Simulation summary

formula; symmetry; theory; enthalpy of formation [eV/atom]
gallium vanadate (GaVO4); P212121; r2SCAN; -2.29
HgGaAlSiAs4; I-4; r2SCAN; -0.26
ErHg2; P6/mmm; r2SCAN; -0.46
Fe3Co4; P4/mmm; r2SCAN; -0.18